First-principles data

The (010) surface of In3Ga2P2As3 (space group Cm) (8.2 Å film) was studied in DFT-HSE06, where its ionization energy equals 5.47 eV.

a (010)-oriented LiAlSe2 surface (space group Pna21, orthorhombic) (8.3 Å thick film) was studied in MGGAC, where its ionization energy equals 6.84 eV.

a (010)-oriented AgCdInSe3 surface (space group Cm, monoclinic) (6.4 Å thick film) was studied in DFT-r2SCAN, where its ionization energy equals 5.69 eV.

A (101) film of Ca3W2N6 (about 8 Å thick (on the ordered crystal's own axes), with P for the outermost N) was studied in HISS, where its ionization energy equals 5.75 eV.

A sheet of InAlS3 (space group Cmc21, orthorhombic) (1-layer-thick film) was studied in rVV10, where its ionization energy equals 7.00 eV.

The (001) surface of YAgS2 (space group P-421m) (12.2 Å film) was studied in DFT-HSE06, where its ionization energy equals 5.90 eV.

Within MS-PBEl, a sheet of ScBr3 is found to have an ionization energy of 7.49 eV.

The (100) surface of Pb2SeTe (space group Pmn21) (6.8 Å film) was studied in DFT-PBEsol, where its ionization energy equals 4.53 eV.